Formula & Functional & Remark & Result \\
\hline
single antimony atom on the (110) face of tungsten & DFT-PBEsol & the same calculation in r2SCAN+rVV10 missed its lab check on barriers & hopping barrier along the easiest diffusion direction 0.655 eV \\
single iron atom on the (0001) face of magnesium & r²SCAN+rVV10 & this method missed its lab check on barriers & hopping barrier along the easiest diffusion direction 0.022 eV \\
Bi adatom on single-layer 1T-PtSe2 & DFT-PBEsol & the same calculation in r2SCAN+rVV10 missed its lab check on barriers; a closer site of lower spin may have been missed; assumes that the spin changes freely along the path & hopping barrier along the easiest diffusion direction 0.140 eV \\
single chromium adatom on a bare InP(110) surface & r²SCAN+rVV10 & this method missed its lab check on barriers; the adatom is metastable, as it's lower once it enters or rearranges the surface; it may sink or react before it hops; it lies within the top layers, so is no ordinary adatom & hopping barrier along the easiest diffusion direction 0.378 eV \\
single Co adatom on Cu(111) covered by one pseudomorphic Pd layer & r²SCAN+rVV10 & not checked against measurements; a lower site may have been missed; the adatom is metastable, as it's lower once it enters or rearranges the surface; the adatom is partly embedded, or the surface buckles under it; the added element's arrangement is assumed & hopping barrier along the easiest diffusion direction 0.186 eV; energy barrier for the exchange mechanism with a surface atom 0.694 eV \\
a single Zr adatom on TiN(111), with a full layer of NH in the places of the next N & RPBE & the same calculation in r2SCAN+rVV10 missed its lab check on barriers; the adatom is metastable, as it's lower once it enters or rearranges the surface; it has partly or wholly broken a bond of the surface; an idealized termination & hopping barrier along the easiest diffusion direction 1.280 eV \\
V adatom on single-layer 1T-ZrS2 & HSE06//r²SCAN+rVV10 & the same calculation in r2SCAN+rVV10 missed its lab check on barriers; the program warned about an electronic state; may depend on the cell and k-mesh; assumes that the spin changes freely along the path & hopping barrier along the easiest diffusion direction 0.704 eV \\
isolated Au(ads) on biaxially strained Ru(0001) (ε = −1.5%, compressive) & RPBE & not checked against measurements & hopping barrier along the easiest diffusion direction 0.084 eV \\
a single Cl adatom on monolayer MoSe2 & DFT-PBEsol & the same calculation in r2SCAN+rVV10 missed its lab check on barriers & hopping barrier along the easiest diffusion direction 0.115 eV \\
Pt₁ on 3% biaxially strained (tensile) monolayer WSe2 & rev-vdW-DF2 & the same calculation in r2SCAN+rVV10 missed its lab check on barriers & hopping barrier along the easiest diffusion direction 0.688 eV \\
lone lead adatom on monolayer MoTe2 & HSE06//r²SCAN+rVV10 & the same calculation in r2SCAN+rVV10 missed its lab check on barriers & hopping barrier along the easiest diffusion direction 0.093 eV \\
isolated Au adatom on clean m-HfO2(-111) & r²SCAN+rVV10 & this method missed its lab check on barriers & hopping barrier along the easiest diffusion direction 0.399 eV; hopping barrier in the direction with the second-lowest diffusion barrier 0.541 eV \\
Bi (isolated adatom) on TaN (cubic phase, bare (100) surface, distorted) & rev-vdW-DF2 & the same calculation in r2SCAN+rVV10 missed its lab check on barriers; a soft, vacancy-free slab, unlike the real crystal & hopping barrier along the easiest diffusion direction 0.377 eV; hopping barrier in the direction with the second-lowest diffusion barrier 0.480 eV \\
Pd/α-quartz SiO2(0001) (single adatom, bare siloxane-terminated surface) & rev-vdW-DF2 & the same calculation in r2SCAN+rVV10 missed its lab check on barriers & hopping barrier along the easiest diffusion direction 0.065 eV \\
single Ag atom adsorbed on the Ta(110) surface at a biaxial tensile strain of 3% & r²SCAN+rVV10 & not checked against measurements; the program warned about an electronic state & hopping barrier along the easiest diffusion direction 0.299 eV \\
a single W adatom on bare TaC(100) & rev-vdW-DF2 & the same calculation in r2SCAN+rVV10 missed its lab check on barriers & hopping barrier along the easiest diffusion direction 0.300 eV \\
a single Sn adatom on bare Si(100), with buckled dimers (p(2×2)) & rev-vdW-DF2 & the same calculation in r2SCAN+rVV10 missed its lab check on barriers; assumes that the spin changes freely along the path & hopping barrier along the easiest diffusion direction 0.499 eV \\
single Ag atom adsorbed on the Ti(0001) surface at a biaxial tensile strain of 3% & DFT-PBEsol & not checked against measurements & hopping barrier along the easiest diffusion direction 0.053 eV \\
single magnesium atom on the (0001) face of zinc & DFT-PBEsol & the same calculation in r2SCAN+rVV10 missed its lab check on barriers & hopping barrier along the easiest diffusion direction 0.010 eV \\
a single Os adatom on bare MgO(100) & r²SCAN+rVV10 & this method missed its lab check on barriers; functionals disagree on its spin & hopping barrier along the easiest diffusion direction 0.571 eV \\
Re/α-Al2O3(0001) (single adatom, clean surface) & HSE06//r²SCAN+rVV10 & the same calculation in r2SCAN+rVV10 missed its lab check on barriers & hopping barrier along the easiest diffusion direction 0.191 eV \\
isolated Ni(ads) on biaxially strained Al(111) (ε = −3%, compressive) & r²SCAN+rVV10 & not checked against measurements & hopping barrier along the easiest diffusion direction 0.040 eV; energy barrier for the exchange mechanism with a surface atom 0.479 eV \\
isolated Co(ads) on biaxially strained Ag(111) (ε = −3%, compressive) & r²SCAN+rVV10 & not checked against measurements & hopping barrier along the easiest diffusion direction 0.039 eV \\
lone Ge adatom on the H-terminated diamond(111) surface, one H per top-layer C atom & HSE06//r²SCAN+rVV10 & the same calculation in r2SCAN+rVV10 missed its lab check on barriers & hopping barrier along the easiest diffusion direction 0.041 eV \\